Simulation summary

Task: estimate the r2SCAN result for the (100) facet of BeHgS$_{3}$Zn [Imm2] (7.4 Å film).
Answer: electron affinity 4.04 eV